With transition-state theory on rev-vdW-DF2//r2SCAN+rVV10, we obtain for the reaction [C6H6N]* + HfCp2Cl2 → Cl* + [C6H6N]Hf(C5H5)2Cl (HfCp2Cl2 = dichlorobis(cyclopentadienyl)hafnium) at a full inhibitor layer of aniline (bound by aniline + OH* → C6H6N* + H2O; 4.2 per nm²) on amorphous HfO2 surface bearing 6.7 OH groups per nm² (1.19 nm² cell, gas at 10 Pa) (remark: not checked against measurements; one patch of a glass that a learned potential made; with estimated vibrations) an Arrhenius activation energy at 250 °C, relative to the adsorbed state of 2.29 eV, a log10 of the rate constant from the adsorbed state in s⁻¹ at 250 °C of -8.6, a log10 of the back-reaction rate constant in s⁻¹ at 250 °C of -6.7, an Arrhenius activation energy for desorption of the gaseous product at 250 °C of 0.94 eV, a base-10 logarithm of the product desorption rate constant in s⁻¹ at 250 °C of 8.8 and a log10 of the reaction probability at 250 °C of -21.3.
With binary-encounter-Bethe (BEB) theory on Hartree-Fock orbitals with an ωB97M-V threshold, we obtain for gaseous TaOF3 (name: trifluorooxotantalum) (remark: not checked against measurements; Hartree-Fock's electronic state may differ from DFT's) a k_iz (Maxwellian, T_e = 2 eV) of 3.4e-17 m³/s, a k_iz (Maxwellian, T_e = 3 eV) of 4.3e-16 m³/s, a k_iz (Maxwellian, T_e = 5 eV) of 4.2e-15 m³/s and a k_iz (Maxwellian, T_e = 10 eV) of 3.2e-14 m³/s.
With r2SCAN-D4/SMD//B3LYP-D4, we obtain for aqueous silicon–silicon bond oxidation in the SiH2(OH)–SiH2F cluster model of Si with peracetic acid as the oxidizer (3 further explicit waters, etchant at 1 mol/L, multistep oxidation) (remark: this method missed its lab check) a Gibbs free energy of the reactant complex relative to the separated reactants at 25 °C of 10.2 kJ mol⁻¹, a free energy of the intermediate before bond cleavage with respect to the isolated reactants at 25 °C of 21.6 kJ mol⁻¹, a Gibbs energy at 25 °C of the 2nd TS (forming bond Si–O, breaking bonds Si–Si and O–O) minus that of the separated reactants of 21.8 kJ mol⁻¹ and a relative Gibbs energy of the post-reaction complex (25 °C, separated reactants as zero) of -547.8 kJ mol⁻¹.
Calculations on Si substitutional at the Sn site of freestanding single-layer 1T-SnSe2 with r2SCAN+rVV10 + SOC (remark: such values missed their lab check) yield a (0/2+) defect level above the top of the valence band of -0.24 eV, a (0/2+) defect level below the bottom of the conduction band of 1.32 eV and a vacuum-aligned ε(+2/0) of -6.53 eV.
With LAK on r2SCAN geometries, we obtain for an O atom (bonded to 1 In, 1 Ga and 1 Zn; 1.60 Å from the defect) at interstitial H (charge +1; as a hydroxyl; nearest metals Ga at 2.5 Å, In at 2.5 Å, In at 2.6 Å, Ga at 2.7 Å and In at 2.8 Å) in a-In–Ga–Zn–O with cation ratio In:Ga:Zn = 4:2:3 (remark: such values missed their lab check; a learned potential made the glass) a ¹⁷O quadrupolar coupling constant C_Q of -2.33 MHz.
Calculations on an O atom (bonded to 3 In; to 3 In and 1 Ga without the defect; 1.65 Å from the defect) at interstitial H (charge -1; as a hydroxyl; nearest metals Ga at 2.5 Å, Ga at 2.7 Å, In at 2.8 Å, In at 3.0 Å and Ga at 3.2 Å) in a-In–Ga–Zn–O with cation ratio In:Ga:Zn = 2:3:1 with r2SCAN meta-GGA (remark: such values missed their lab check; a learned potential made the glass; it may ionize in a larger cell; metals trap two of the electrons, and in HSE06 such forms are almost never as stable as charge +1) yield a ¹⁷O quadrupolar coupling constant C_Q of 2.70 MHz and an asymmetry parameter η of the electric field gradient tensor of 0.54.
With r2SCAN meta-GGA, we obtain for molybdenum (Mo) [No. 229] (in biaxial tension in (110), equal strains in the plane, free along its normal) an average in-plane true stress at 0.8% biaxial strain of 3.41 GPa, an average in-plane true stress at 2% biaxial strain of 8.18 GPa, an average in-plane true stress at 4% biaxial strain of 14.6 GPa, an average in-plane true stress at 6% biaxial strain of 19.5 GPa, an average in-plane true stress at 8% biaxial strain of 22.4 GPa and an average in-plane true stress at 9.4% biaxial strain of 23.2 GPa.
Calculations on the dissociative (e,2e) ionization of gas-phase Rh(C2H4)2 to C2H4⁺ and neutral Rh(C2H4) with r2SCAN-D4//ωB97X-D3(BJ) (remark: not checked against measurements) yield a 0 K thermochemical threshold energy of 11.82 eV.
With r2SCAN meta-GGA, we obtain for a Cd_Zr center in baddeleyite (zirconium(IV) oxide) (charge 0, atom: O with 1 O at 1.48 Å and 3 Zr at 2.23 to 2.29 Å, 4.5 Å from the defect) a ground-state Bader charge of O of -0.75 e and a shift in the QTAIM atomic charge of O from its value in the defect-free crystal of 0.55 e.
Calculations on an In atom (with a share of the trapped electrons; neighbours O at 2.10, 2.12, 2.29 and 2.55 Å; nearest metal In at 2.84 Å; 2.72 Å from the defect) at interstitial H (charge -1; as a hydroxyl; nearest metals Ga at 2.4 Å, In at 2.6 Å, Zn at 2.7 Å, In at 2.7 Å and In at 2.9 Å) in a-In–Ga–Zn–O with cation ratio In:Ga:Zn = 3:1:2 with LAK on r2SCAN geometries (remark: such values missed their lab check, which had only other elements; a learned potential made the glass; metals trap two of the electrons, and in HSE06 such forms are almost never as stable as charge +1; includes a lasting rearrangement of the glass) yield a nuclear quadrupole interaction constant C_Q(¹¹⁵In) of 324 MHz and an asymmetry parameter η of the electric field gradient tensor of 0.67.
Calculations on a full inhibitor layer of aniline (bound by aniline + OH* → C6H6N* + H2O) on a-MoO3 with 4.1 OH/nm² (Mo native oxide model) (1.46 nm² cell, 2.7 molecules per nm²) with optB88-vdW//r2SCAN+rVV10 (remark: r2SCAN+rVV10 missed its lab check on layers' densities and losses; one patch of a glass that a learned potential made; this layer may not form) yield an average reaction energy per molecule of -0.10 eV and a reaction energy of re-inserting the least stable molecule into the layer of -0.09 eV.
Calculations on an O atom (neighbours Zn at 1.92 Å (which has 4 O), Zn at 1.92 Å (4 O), In at 2.24 Å (5 O), In at 2.44 Å (6 O)) in amorphous ternary oxide containing indium and zinc in a mole ratio of 1 to 1 (defect-free, quenched sample 2, 1 eV broadening, energy scale calibrated to ZnO's measured peak) with LAK with a full core hole on r2SCAN geometries (remark: not checked against measurements; a learned potential made the glass) yield a X-ray absorption cross-section σ at O K-edge peak 1 of 3 of 0.94 Mb, an oxygen K-edge photoabsorption cross section at peak 2 of 3 of 0.97 Mb and a maximum cross-section of the 3rd of 3 peaks in the O K-edge absorption spectrum of 0.44 Mb.
Calculations on the reaction O-H* + TiCl4 → O-TiCl3* + HCl on Cu2O(100) model of the Cu native oxide, with 5.6 bridging OH sites per nm² (1.43 nm² cell, gas at 10 Pa) with transition-state theory on r2SCAN+rVV10 (remark: this method missed its lab check on sticking probabilities; with estimated vibrations) yield a log10 of the reaction probability at 250 °C of 0.0.
With RPBE, we obtain for substitutional S on the Si site at the Si-terminated CoSi2(111)/Ti(0001) coincidence interface (one solute atom per 0.86 nm², matched at 7:12 surface cells, rotated by 10.9°, Ti strained by -2.2% and -2.2%) (remark: not checked against measurements; an idealized interface, with no sites tried inside the Ti; the partner has distorted; the interface was relaxed in a higher electronic state) an energy of the solute at its most stable segregation site minus that on a substitutional site in bulk CoSi2 of -1.66 eV.
With r2SCAN molecular dynamics, we obtain for the recoil ejection of N from the surface of bare TiN(100) (kick 25° from the outward normal at a random open azimuth to the N atom, which has 5 N-Ti bonds to the surface and is outermost, 0.71 nm² cell at 0 K, one trajectory after a recoil of 11.89 eV) a potential energy change at 5.01 fs of 1.27 eV, a potential energy change at 9.64 fs of 3.01 eV, a potential energy change at 14.8 fs of 4.87 eV, a potential energy change at 21.84 fs of 6.57 eV, a potential energy change at 30.16 fs of 7.77 eV and a potential energy change at 41.08 fs of 8.40 eV.
Calculations on the reaction CHCH(O)CHC* → CCHCH(C)O* + H* on Ir(111) with harmonic transition-state theory on RPBE//rev-vdW-DF2 yield a log10(k_f/s⁻¹) at 200 °C of 7.7, a log10(k_f/s⁻¹) at 300 °C of 8.7, a log10(k_f/s⁻¹) at 400 °C of 9.4 and a log10(k_rev/s⁻¹) at 300 °C, per site at unit coverages of 7.8.